crystal & space group & system & theory & remark & result \\
\hline
baddeleyite-type HfO$_2$ & - & B interstitial ($\mathrm{B_{i}}$), charge 0, spin 1/2, about C1 symmetry, nucleus: O with 1 B at 1.50 Å and 3 Hf at 2.11 to 2.35 Å, 1.5 Å from the atom with the most spin & PBEsol on HSE06 geometries & this charge is never the stable one & ¹⁷O A$_{iso}$ -20.2 MHz; anisotropic part b of the ¹⁷O hyperfine interaction (A∥ = a$_{iso}$ + 2b) -9.57 MHz; integrated spin magnetization in the atom's Voronoi volume 0.072 electrons \\
β-Ga$_2$O$_3$ & C2/m & C-C pair ($\mathrm{C_{O}}$–$\mathrm{C_{O}}$), charge -1, spin 1/2, on the O site with 3 Ga at a mean 1.87 Å and the O site with 3 Ga at a mean 1.87 Å, about C2h symmetry, nucleus: O with 3 Ga at 1.85 to 1.94 Å, 3.39 Å from the atom with the most spin, mean of 4 alike & DD-PBE0 on HSE06 geometries & - & ¹⁷O A$_{iso}$ -2.12 MHz; anisotropic part b of the ¹⁷O hyperfine interaction (A∥ = a$_{iso}$ + 2b) -1.39 MHz; electric quadrupole interaction constant eQV_zz/h of O-17 5.30 MHz; integrated spin magnetization in the atom's Voronoi volume 0.007 electrons \\
α-Al$_2$O$_3$ & R$\bar{3}$c & Al vacancy defect ($\mathrm{Vac_{Al}}$), charge 0, spin 3/2, about C3 symmetry, nucleus: O with 3 Al at 1.87 to 1.94 Å, with the most spin, mean of 3 alike & PBEsol on HSE06 geometries & the ground state is unsure & ¹⁷O A$_{iso}$ -8.78 MHz; anisotropic part b of the ¹⁷O hyperfine interaction (A∥ = a$_{iso}$ + 2b) -30.3 MHz; electric quadrupole interaction constant eQV_zz/h of O-17 -8.73 MHz; integrated spin magnetization in the atom's Voronoi volume 0.592 electrons \\
ZnO & - & N-N pair ($\mathrm{N_{O}}$–$\mathrm{N_{O}}$), charge +1, spin 1/2, about C1 symmetry, nucleus: O with 4 Zn at 1.92 to 1.98 Å, 3.82 Å from the atom with the most spin & PBEsol on HSE06 geometries & this charge is never the stable one & ¹⁷O A$_{iso}$ -24.4 MHz; anisotropic part b of the ¹⁷O hyperfine interaction (A∥ = a$_{iso}$ + 2b) -2.55 MHz; integrated spin magnetization in the atom's Voronoi volume 0.020 electrons \\
quartz (SiO$_2$) & P3$_2$21 & Cu interstitial ($\mathrm{Cu_{i}}$), charge +2, spin 1/2, about C1 symmetry, nucleus: O with 2 Si at 1.63 to 1.67 Å, 2.4 Å from the atom with the most spin & DD-PBE0 on HSE06 geometries & - & ¹⁷O A$_{iso}$ -10.5 MHz; anisotropic part b of the ¹⁷O hyperfine interaction (A∥ = a$_{iso}$ + 2b) -2.41 MHz; integrated spin magnetization in the atom's Voronoi volume 0.009 electrons \\
ordered Hf$_{0.5}$Zr$_{0.5}$O$_2$ & Pc & Cu at the Hf position ($\mathrm{Cu_{Hf}}$), polar orthorhombic phase, Hf and Zr in alternate (001) planes, charge -1, spin 1, about C1 symmetry, nucleus: O with 1 Cu at 2.09 Å, 1 Hf at 2.13 Å and 2 Zr at 2.13 to 2.25 Å, 2.09 Å from the atom with the most spin & r²SCAN on HSE06 geometries & in a test radical the isotropic part was over 25% off the all-electron value & ¹⁷O A$_{iso}$ -25.6 MHz; anisotropic part b of the ¹⁷O hyperfine interaction (A∥ = a$_{iso}$ + 2b) -12.3 MHz \\
β-Si$_3$N$_4$ & - & C-O pair ($\mathrm{C_{N}}$–$\mathrm{O_{i}}$), charge 0, spin 1/2, on the N site with 3 Si at a mean 1.74 Å, about Cs symmetry, nucleus: O with 1 C at 1.37 Å, part of the defect and with the most spin & PBEsol on HSE06 geometries & - & ¹⁷O A$_{iso}$ -17.3 MHz; anisotropic part b of the ¹⁷O hyperfine interaction (A∥ = a$_{iso}$ + 2b) -87.2 MHz; electric quadrupole interaction constant eQV_zz/h of O-17 11.0 MHz; integrated spin magnetization in the atom's Voronoi volume 0.552 electrons \\
monoclinic ZrO$_2$ & P2$_1$/c & interstitial Zr ($\mathrm{Zr_{i}}$), charge +3, spin 1/2, about C1 symmetry, nucleus: O with 3 Zr at 2.01 to 2.10 Å, 4.0 Å from the atom with the most spin & r²SCAN on HSE06 geometries & in a test radical the isotropic part was over 25% off the all-electron value & ¹⁷O A$_{iso}$ -2.32 MHz; anisotropic part b of the ¹⁷O hyperfine interaction (A∥ = a$_{iso}$ + 2b) -2.79 MHz \\
Si2N2O & Cmc21 & B on Si's site next to interstitial H, charge +1, spin 1/2, about C1 symmetry, nucleus: O with 2 Si at 1.61 to 1.64 Å, 2.77 Å from the atom with the most spin & PBEsol on HSE06 geometries & - & ¹⁷O A$_{iso}$ -1.89 MHz; anisotropic part b of the ¹⁷O hyperfine interaction (A∥ = a$_{iso}$ + 2b) -4.27 MHz; electric quadrupole interaction constant eQV_zz/h of O-17 -5.14 MHz; integrated spin magnetization in the atom's Voronoi volume 0.025 electrons \\
InGaZnO4 & P2/m & Mg on Zn's site next to Zn on Ga's site, Ga and Zn ordered in rows, charge 0, spin 1/2, about C1 symmetry, nucleus: O with 1 Ga at 1.94 Å, 1 Mg at 2.04 Å and 1 Zn at 2.08 Å, with the most spin & PBEsol on HSE06 geometries & - & ¹⁷O A$_{iso}$ -17.9 MHz; anisotropic part b of the ¹⁷O hyperfine interaction (A∥ = a$_{iso}$ + 2b) -61.0 MHz; electric quadrupole interaction constant eQV_zz/h of O-17 -4.84 MHz; integrated spin magnetization in the atom's Voronoi volume 0.407 electrons \\
MgO & Fm-3m & vacancy of Mg next to a vacancy of Mg, charge -2, spin 1, about D2h symmetry, nucleus: O with 6 Mg at 2.09 to 2.16 Å, 2.68 Å from the atom with the most spin, mean of 2 alike & r²SCAN on HSE06 geometries & in a test radical the isotropic part was over 25% off the all-electron value & ¹⁷O A$_{iso}$ -11.7 MHz; anisotropic part b of the ¹⁷O hyperfine interaction (A∥ = a$_{iso}$ + 2b) -9.86 MHz \\
rutile SnO$_2$ & P4$_2$/mnm & Al-vacancy pair ($\mathrm{Al_{Sn}}$–$\mathrm{Vac_{O}}$), charge +2, spin 1/2, about Cs symmetry, nucleus: O with 1 Al at 2.03 Å and 2 Sn at 2.24 to 2.26 Å, with the most spin & PBEsol on HSE06 geometries & - & ¹⁷O A$_{iso}$ -20.5 MHz; anisotropic part b of the ¹⁷O hyperfine interaction (A∥ = a$_{iso}$ + 2b) -72.6 MHz; electric quadrupole interaction constant eQV_zz/h of O-17 -3.95 MHz; integrated spin magnetization in the atom's Voronoi volume 0.503 electrons \\
alpha-quartz GeO$_2$ & - & oxygen divacancy ($\mathrm{Vac_{O}}$–$\mathrm{Vac_{O}}$), charge +1, spin 1/2, about C1 symmetry, nucleus: O with 2 Ge at 1.73 to 1.78 Å, 1.78 Å from the atom with the most spin, the lower in isotropic coupling's size of 2 such & HSE06 & this charge is never the stable one & ¹⁷O A$_{iso}$ -0.12 MHz; anisotropic part b of the ¹⁷O hyperfine interaction (A∥ = a$_{iso}$ + 2b) -15.1 MHz; electric quadrupole interaction constant eQV_zz/h of O-17 -7.23 MHz; EFG asymmetry parameter η 0.65; integrated spin magnetization in the atom's Voronoi volume 0.082 electrons; N$_s$↑ − N$_s$↓ in the atom's PAW sphere 0.001 electrons \\